Simulation summary

HSE06 predicts that an adatom of C on free-standing monolayer 2H-MoTe2 (remark: the same atoms are lower as another defect; may be a broken-symmetry spin state; such sites, shapes and spins missed their lab check) has a net spin moment (charge -1) of 1 μB and a net spin moment (charge -2) of 0.0 μB.
PW6B95-D3(BJ)//ωB97X-D3(BJ) gives gaseous Mo(HCOO)(OH)Br2 (remark: the singlet is spin-contaminated, so the true gap may be twice this) an energy of the singlet relative to the triplet of 33.3 kJ/mol.
ωB97M-V//ωB97X-D3(BJ) gives the gas-phase reaction RuH₂Cl⁻ → RuH₂ + Cl⁻ (remark: not checked against measurements) a dissociation energy at 0 K of 2.20 eV.
BEEF-vdW on rev-vdW-DF2 geometries predicts that an ordered monolayer of the amine C12H27N (R-NH2 → RNH2*, R = dodecyl) on bare (001) surface of the monoclinic polymorph of HfO₂ (2.53 molecules/nm², 2 per cell) (remark: not checked against measurements; includes a rearrangement of the surface) has a reaction energy per molecule (from the uncoated surface and the gas, negative if favourable) of -2.03 eV.
r²SCAN+rVV10 gives atomic H adsorbed on bare bixbyite Y2O3(111) (coverage 0.52 per nm²) (remark: not checked against measurements) an adsorption energy (negative if bound) of -2.05 eV and an adsorption energy (against half a free H2 molecule) of 0.28 eV.
optB88-vdW//r²SCAN+rVV10 predicts that the reaction Ru(tmm)(CO)3 → Ru(tmm)(CO)2* + CO* (Ru(tmm)(CO)3 = tricarbonyl(trimethylenemethane)ruthenium) at a full inhibitor layer of methanethiol (bound by MeSH → CH3S* + ½ H2; 6.2 per nm²) on pristine TiN(100) (1.78 nm² surface unit cell) (remark: not checked against measurements; from a constrained structure, not a true saddle) has a transition-state energy (relative to the separated reactants) of 1.03 eV, an activation barrier (from the adsorbed state) of 1.60 eV and a shift of the transition-state energy by the inhibitor (inhibited less uninhibited surface, each at its best site) of 1.60 eV.
RPBE ΔSCF on r²SCAN+rVV10 geometries predicts that a C atom (in C8H13Pt; bonded to H, 2 C and Pt; one of 2 alike) of the adsorbed product of the step Pt(MeCp)Me3 → Pt(MeCp)Me2* + Me* on bare Ir(111) slab (0.98 nm⁻² coverage) (remark: not checked against measurements; the product may have lower forms) has a core-level C 1s binding-energy shift (relative to C bonded to H, 2 C and Pt in gaseous Pt(MeCp)Me3, 1.43, 1.43 and 2.33 Å from its heavy neighbours, after adding the adsorbate-free surface's work function) of -0.49 eV.
PBEsol + transition-state theory with r²SCAN vibrations predicts that Al-Zr divacancy in Al3Zr (I4/mmm) (D023 structure) (remark: the same calculation in r2SCAN missed its lab check on diffusion in compounds; a lower path may exist) has a log10 of the defect's own diffusion coefficient in cm²/s at 300 °C (along c) of -24.2.
r2SCAN gives an In atom (bonded to 6 O at 2.08 to 2.26 Å) in amorphous InGaZnO4 of low density (5.24 g/cm³) (defect-free, quenched sample 6) (remark: such values missed their lab check, which had only other elements; a learned potential made the glass) a quadrupole coupling C_Q of ¹¹⁵In of -206 MHz and a field-gradient asymmetry η of 0.47.
r2SCAN gives an In atom (neighbours O at 2.04, 2.10, 2.12 and 2.23 Å; H at 1.77 Å; nearest metal Zn at 2.99 Å; 1.77 Å from the defect) at an O vacancy holding one H (charge +1; as H on metal; the missing O was bonded to 4 In; nearest metals In at 2.0 Å, In at 2.3 Å, In at 2.4 Å, In at 2.4 Å and In at 3.4 Å) in amorphous 3:1:2 indium-gallium-zinc oxide (remark: such values missed their lab check, which had only other elements; a learned potential made the glass; the structure isn't a minimum in HSE06; includes a lasting rearrangement of the glass) a quadrupole coupling C_Q of ¹¹⁵In of -253 MHz and a field-gradient asymmetry η of 0.71.
r2SCAN predicts that interstitial Ca (Caᵢ) diffusion in low quartz (SiO₂) (path: the lowest for long-range travel along one line, charge +2) (remark: not checked against measurements) has a migration barrier at a hydrostatic volume change of -1.5% of 0.182 eV, a migration barrier at a hydrostatic volume change of +1.5% of 0.164 eV, a migration barrier at -2% biaxial strain in the (001) plane of 0.239 eV, a migration barrier at +2% biaxial strain in the (001) plane of 0.128 eV, a migration barrier at -1% strain under uniaxial stress along [100] in the most favourable orientation of 0.199 eV and a migration barrier at +1% strain under uniaxial stress along [100] in the most favourable orientation of 0.141 eV.
scalar-relativistic CCSD(T) gives an isolated neutral Te–Lu atom pair (lowest state found, head-on (180° c.m. scattering), c.m. energies) (remark: not checked against measurements) a distance of closest approach (at 1 eV) of 2.035 Å, a distance of closest approach (at 3 eV) of 1.960 Å, a distance of closest approach (at 10 eV) of 1.792 Å, a distance of closest approach (at 30 eV) of 1.554 Å, a distance of closest approach (at 100 eV) of 1.252 Å and a distance of closest approach (at 300 eV) of 0.987 Å.
r²SCAN with spin–orbit coupling + Boltzmann transport with a constant mean free path gives L12 Zr₃Al (r2SCAN-relaxed structure) (remark: the same calculation in r2SCAN missed its lab check; the mean Hall coefficient's sign depends on the scattering that is assumed) an ordinary weak-field Hall coefficient at 295 K (negative if electron-like) of 3.48 ×10⁻¹⁰ m³/C.
ωB97M-V//ωB97X-D3(BJ) predicts that the gas-phase dissociative ionization e⁻ + ZrCl3(O2CH) → ZrCl3⁺ + O2CH + 2 e⁻ (remark: not checked against measurements) has a thermochemical threshold energy at 0 K of 13.18 eV.
PBE0-D3(BJ)//ωB97X-D3(BJ) gives gaseous NHF2 (name: difluoroamine) (remark: not checked against measurements) an adiabatic ionization energy of 10.93 eV, an adiabatic electron affinity (the anion is in loosely held pieces) of 1.85 eV and an anion vertical detachment energy (the anion is in loosely held pieces) of 3.96 eV.
r²SCAN ΔSCF on r²SCAN+rVV10 geometries gives a surface O atom (bonded to 2 Al, and to Si of the adsorbate; 0.4 Å above the adsorbate-free surface's top heavy atom) beside reacted SiHMe3 (split into C2H7Si (on Al and O) and CH3 (on Al)) on clean α-Al₂O₃(0001) slab (0.73 nm⁻² coverage) (remark: its lab check passed, but had no case like this; other products may be lower) a core-level O 1s binding energy (from the vacuum level of the adsorbate-free surface, calibrated to one measured line) of 536.82 eV, a core-level O 1s binding-energy shift (relative to the substrate's own line) of 1.48 eV, an initial-state part of the O 1s shift (relative to the substrate's own line) of 1.44 eV and a final-state (screening) part of the O 1s shift (relative to the substrate's own line) of 0.04 eV.
HSE06 gives a Cl-for-C substitution in 4H-SiC (P6₃mc, no. 186) (4H polytype, charge 0, spin 1/2, on the hexagonal site of C, about Cs symmetry, nucleus: Cl with 3 Si at 2.20 to 2.51 Å, part of the defect, 2.51 Å from the atom with the most spin) (remark: the isotropic part lacks core polarization; in a test radical the isotropic part was over 25% off the all-electron value) a principal ³⁵Cl hyperfine value (smallest in size) of 40.0 MHz, a principal ³⁵Cl hyperfine value (middle in size) of 40.0 MHz and a principal ³⁵Cl hyperfine value (largest in size) of 46.7 MHz.
ωB97M-V//ωB97X-D3(BJ) predicts that electron-impact cracking of MnBr₃ gas to MnBr₂⁺ + Br + 2e⁻ (remark: not checked against measurements; spin-contaminated) has a thermochemical threshold energy at 0 K of 11.27 eV.
rev-vdW-DF2 gives *HCHO → *HCO + *H on the Al/Rh-terminated RhAl(110) facet a C-H distance in the transition state (breaking bond) of 1.55 Å, a magnitude of the transition state's imaginary frequency (rigid slab) of 670 cm-1, a net Bader charge on the adsorbate in the transition state of -0.83 e and a zero-point correction to the forward barrier of -0.16 eV.
r²SCAN on r²SCAN+rVV10 geometries predicts that one triplet O2 molecule in amorphous carbon-doped silicon oxide (SiCOH) with a methyl/Si molar ratio of two thirds (represented by Si₂₇C₁₈O₄₅H₅₄) (site of lowest insertion energy in one supercell, nearest atom of the unperturbed glass 2.62 Å from its center, tightest contact O–H 2.61 Å) (remark: not checked against measurements; the glass is a bond-switching model; the search can miss sites where the gas takes an electron or reacts) has a solution energy (from the free gas, negative if bound) of -0.04 eV.
r²SCAN+rVV10 gives the etch step (*Ge)(*Si)(*SiCl)GeCl + HCl(g) → (*Ge)(*SiCl)GeCl2 + *SiH (HCl breaking the Ge-Si back bond) on Si0.5Ge0.5(100)-(2×1), with one Cl on each dimer atom (at the Ge that starts bonded to Cl at 2.16, Si at 2.41, Si at 2.47 and Ge at 2.44 Å, whose 2.41 Å bond breaks, 1.22 nm² cell) (remark: its k-points omit Γ, so the gap may be too wide; one random arrangement of the alloy; other bonds change too; the product probably lies well above its usual form) a calculated gap of the thin slab with its surface states (with the products adsorbed) of 1.66 eV.
r2SCAN gives missing oxygen atom in amorphous In-Ga-Zn oxide with In, Ga and Zn in the atomic ratio 3:2:1 (sample #8, 174 atoms) (remark: a learned potential made the glass; not checked against measurements) a long-range migration barrier from the deepest site (charge +2) of 1.31 eV.
harmonic transition-state theory on rev-vdW-DF2 gives CH₃CH₂CH₂C(ads) → CH₃CH₂CHC(ads) + H(ads) on the W(110) surface (remark: this method missed its lab check on barriers) a log10 of the forward rate constant in s⁻¹ (200 °C) of 9.6, a log10 of the forward rate constant in s⁻¹ (300 °C) of 10.2, a log10 of the forward rate constant in s⁻¹ (400 °C) of 10.6 and a log10 of the backward rate constant in s⁻¹ (300 °C, per site at unit coverages) of 7.7.
r²SCAN-D4//ωB97X-D3(BJ) gives dissociative electron attachment to gas-phase TaOCl₂ yielding Cl⁻ and TaOCl (remark: not checked against measurements; a ground state's spin is unsure; lacks the spin-orbit correction) a thermochemical threshold energy at 0 K of 1.84 eV.